Computed values

[HSE06 hybrid DFT] Ta6CrOsRu4 (space group Immm), at 6 GPa: electronic density of states near the Fermi level (within about 0.4 eV) = 0.611 states/eV per atom
[HSE06 hybrid DFT] Sr₃NbFe₂Se₉ (space group P3̄m1, No. 164): theoretical E_gap = 0.0 eV
[OFR2] Rb₂LiCdF₆ (space group Fm3̄m, No. 225), biaxially strained by +1% in the (001) plane, cell otherwise fixed: electronic density of states near the Fermi level (within about 0.2 eV) = 0.751 states/eV per atom
[r2SCAN meta-GGA] CsAg₂CdF₅ (space group Immm, No. 71): cell volume per atom = 18 Å3/atom
[GW (G0W0 from PBEsol)] 2H-CuAlO2 (space group P63/mmc), +1.6% uniaxial strain along [11-20]: theoretical E_g^dir = 3.165 eV
[DFT (PBEsol)] NpCl₃ (neptunium trichloride) (space group P6₃/m, No. 176), ε_[0001] = +1.5%, uniaxial: average lateral strain = -0.615 %
[SevenNet-0 (machine-learned potential)] Hf₂SnGeO₈ (space group Pmmn, No. 59): formation energy per atom = -2.6 eV per atom
[DFT-LDA] Ca₂AgPt₃ (space group R3̄m, No. 166): cell volume per atom = 18 Å3/atom
[rVV10] NbSTe (space group Cm, No. 8): formation energy per atom = -0.8 eV per atom
[GW (G0W0 from r2SCAN)] KAlTe2 (space group P42/m), +3% biaxial strain in the (001) plane, other dimensions held: theoretical E_gap = 3.9 eV
[MACE-MPA-0 (machine-learned potential)] Sr₂NiAg (space group P6₃/mmc, No. 194), fixed Sr₂NiCu cell: incompressibility = 37 GPa
[r2SCAN meta-GGA] SrVMnP₂ (space group I4̄m2, No. 119) (remark: doubtful: the run may have ended in a false, metastable or unconverged electronic or spin state): softest optical mode frequency at q = 0 (negative if unstable) = -450.5 cm⁻¹
[r2SCAN+D3(BJ)] Hf₂SnS₅Te (space group P3m1, No. 156), +1.5% equibiaxial strain in (0001): ε_zz (z normal to the (0001) plane) = -0.794 %
[DFT (PBEsol)] LaIr₃B (space group Pm3̄m, No. 221): cell volume per atom = 15 Å3/atom
[r2SCAN+rVV10] TaMo₃Ni₂Co₂ (space group Fmm2, No. 42), fixed TaMo₃Rh₂Co₂ cell: electronic density of states near the Fermi level (within about 0.2 eV) = 0.808 states/eV per atom
[r2SCAN+rVV10] Co₂HfSi₂ (space group I4/mmm, No. 139), ε_[110] = +3%, uniaxial: electronic density of states near the Fermi level (within about 0.2 eV) = 0.528 states/eV per atom